Within HISS, B1 ZnO (-0.5% axial strain in the [111] direction) is found to have a theoretical smallest valence-to-conduction band gap at the same k-point of 5.097 eV. As measured, unstrained ZnO (wurtzite, P63mc) has a band gap of 3.2 eV.